DFT results

HSE06+D3 predicts that CS2 in P42/mnm (at 6 GPa) has a lowest q = 0 optical phonon frequency ν_opt (minus sign if imaginary) of 91.30 cm-1. PET-OMat-S (machine-learned potential) gives Fe6GaGe in P-6m2 a lowest q = 0 optical phonon frequency ν_opt (minus sign if imaginary) of 131.1 cm-1. PET-MAD-S 1.6+D3(BJ) (machine-learned potential) predicts that ordered Cs2Mg0.5Cd0.5Ge in No. 12 has a lowest q = 0 optical phonon frequency ν_opt (minus sign if imaginary) of 42.99 cm-1. rVV10 predicts that C10HgMn2O10 in No. 2 has a lowest q = 0 optical phonon frequency ν_opt (minus sign if imaginary) of 45.86 cm-1. MACE-MPA-0 (machine-learned potential) gives MgMn2HfO6 in No. 146 a lowest q = 0 optical phonon frequency ν_opt (minus sign if imaginary) of 134.5 cm-1. r2SCAN meta-GGA predicts that Co2Pt7 in No. 69 (remark: doubtful: the result may have an error that comes from the set-up or the analysis) has a lowest q = 0 optical phonon frequency ν_opt (minus sign if imaginary) of -166.4 cm-1. PET-OMat-S (machine-learned potential) gives Hf2PtNiSi4 in No. 6 a lowest q = 0 optical phonon frequency ν_opt (minus sign if imaginary) of 73.39 cm-1. SevenNet-0 (machine-learned potential) predicts that BeMnSe2 in No. 122 has a lowest q = 0 optical phonon frequency ν_opt (minus sign if imaginary) of 68.16 cm-1. DFT (PBEsol) gives Zn2GaGe in No. 51 a lowest q = 0 optical phonon frequency ν_opt (minus sign if imaginary) of -41.45 cm-1. PET-OMat-S (machine-learned potential) gives RuAsS in No. 4 a lowest q = 0 optical phonon frequency ν_opt (minus sign if imaginary) of 131.2 cm-1. DFT (PBEsol) gives BiGaWO6 in P312 a lowest q = 0 optical phonon frequency ν_opt (minus sign if imaginary) of -36.00 cm-1, a mean high-frequency relative permittivity of 6.529 and a mean long-wavelength refractive index of 2.555. MACE-MPA-0+D3(BJ) (machine-learned potential) predicts that C4H10Br2CuN10 in No. 2 (at 4 gigapascals) has a lowest q = 0 optical phonon frequency ν_opt (minus sign if imaginary) of 57.51 cm-1.